Computed values

isolated Ta adatom on Rh(111) under 3% biaxial compressive strain | DFT (PBEsol) | distance to the nearest Rh atom (at its lowest site): 2.32 Å | height above the clean surface's outermost atom (at its lowest site): 1.83 Å | Bader charge (at its lowest site): 1.04 e | magnitude of its Hirshfeld spin moment (at its lowest site): 0.00 μB | energy in the hcp hollow less that in the fcc hollow: -0.149 eV
SrF2(111), reaction Sr(CO)* + 2 F* → Sr vacancy + SrF2(CO)(g) at a top Sr atom (originally bonded to 7 F), 1.29 nm² cell | HSE06-D3(BJ)//r²SCAN+rVV10 (remark: not checked against measurements) | desorption energy of the etch product: 6.59 eV
gas-phase reaction Rh(Me-amd)(CO)2 + NH2 → Rh(CH3NC(CH2)NCH3)(CO)2 + NH3, Me-amd: N,N'-dimethylacetamidinate | transition-state theory with Eckart tunneling on r²SCAN-D4//ωB97X-D3(BJ) (remark: not checked against measurements) | log10 of the rate constant in cm³ molecule⁻¹ s⁻¹ (100 °C, high-pressure limit): -14.1 | log10 of the rate constant in cm³ molecule⁻¹ s⁻¹ (200 °C, high-pressure limit): -14.0 | log10 of the rate constant in cm³ molecule⁻¹ s⁻¹ (300 °C, high-pressure limit): -13.8 | log10 of the rate constant in cm³ molecule⁻¹ s⁻¹ (400 °C, high-pressure limit): -13.7
isolated In adatom on clean, distorted cubic TaN(100) | transition-state theory on r²SCAN+rVV10 with rev-vdW-DF2's prefactor (remark: this method missed its lab check on barriers; the slab's magnetism may be an artefact; a soft, vacancy-free slab, unlike the real crystal) | rate per path of hopping in the easiest direction (25 °C): 1.8e+06 s⁻¹ | rate per path of hopping in the easiest direction (100 °C): 2.6e+07 s⁻¹ | rate per path of hopping in the easiest direction (250 °C): 5.7e+08 s⁻¹ | rate per path of hopping in the easiest direction (400 °C): 3.1e+09 s⁻¹
GeSe in non-crystalline form, reaction Ge-Se + H2O → Ge-OH + H-Se of one molecule with one Ge-Se bond, site-averaged over 2 representative bonds | rev-vdW-DF2 on r²SCAN+rVV10 geometries (remark: barely checked against measurements; a learned potential made the glass; probably about 0.2 eV too low, to judge by coupled cluster on molecules; many such bonds gave no path; at some sites it includes the molecule's move from another atom, where it may react more easily) | activation barrier (from the molecule's lowest state beside the bond): 1.26 eV
zinc-blende boron nitride, point defect Mn_B | HSE06 hybrid DFT (remark: this method missed its lab check) | highest stable charge: 2 e | lowest stable charge: -1 e
CHCCHCHCC on the Al-terminated (110) surface of D0₂₃ ZrAl3 | r²SCAN+rVV10//rev-vdW-DF2 (remark: the same calculation in rev-vdW-DF2 missed its lab check) | formation energy (against CH4(g) and H2(g)): 8.78 eV
zinc-blende gallium arsenide, point defect Ir_Ga, N↑ − N↓ equivalent to 1 μB at q = +1 and 2 μB at q = 0 | HISS (remark: the spin is unsure; this method missed its lab check) | transition level above valence band (+1/0): 0.54 eV | transition level below conduction band (+1/0): 1.18 eV